Computed values

tantalum tungsten chromium nitride (Ta₃W₂Cr₃N₄) (P4mm, tetragonal) by DFT-PBE → a-axis length 3.026 Å, lattice parameter c 15.00 Å, ρ 13.58 g/cm^3, mean nearest-neighbour distance 2.110 Å, min. N–1NN distance 1.999 Å, maximum distance from N to its first-shell neighbors 2.310 Å